half-Heusler ZrPtSn was studied in r²SCAN, of the electrons alone, where its refractive index equals 3.948 and its birefringence equals 0.000.
Within r²SCAN, of the electrons alone, at long wavelengths, monoclinic Tl2BiInS4 in P2/m, no. 10 is found to have a refractive index of 3.268 and a birefringence of 0.151.
rhombohedral KLaTe2 in R-3m, no. 166 was studied in r²SCAN, of the electrons alone, at long wavelengths, where its refractive index equals 2.359 and its birefringence equals 0.351.
PbHfO3 in R3c was studied in r²SCAN, of the electrons alone, at long wavelengths, where its refractive index equals 2.329 and its birefringence equals 0.037.
cubic K2ScTcO6 in Fm-3m, no. 225 was studied in r²SCAN, of the electrons alone, at long wavelengths, where its refractive index equals 2.472 and its birefringence equals 0.000.
Within r²SCAN, of the electrons alone, at long wavelengths, tetragonal bismuth oxyiodide in P4/nmm, no. 129 is found to have a refractive index of 2.618 and a birefringence of 0.464.
Within r²SCAN, of the electrons alone, at long wavelengths, rhombohedral rubidium cadmium fluoride (RbCdF3) in R-3, no. 148 is found to have a refractive index of 1.460 and a birefringence of 0.022.
triclinic Ca8Si19O40F12 in P1, no. 1 was studied in PBEsol, of the electrons alone, at long wavelengths, where its refractive index equals 1.551 and its birefringence equals 0.011.
CsLaO2 in P63/mmc was studied in PBEsol, of the electrons alone, where its refractive index equals 2.058 and its birefringence equals 0.079.
rhombohedral ThGeMoO7 in R3m, no. 160 was studied in r²SCAN, of the electrons alone, at long wavelengths, where its refractive index equals 1.615 and its birefringence equals 0.006.
Within r²SCAN, of the electrons alone, at long wavelengths, orthorhombic MgCdGeSe4 in Pnma, no. 62 is found to have a refractive index of 2.622 and a birefringence of 0.147.
Within r²SCAN, of the electrons alone, at long wavelengths, tetragonal yttrium oxyselenide (Y2O2Se) in I4/mmm, no. 139 is found to have a refractive index of 2.350 and a birefringence of 0.235.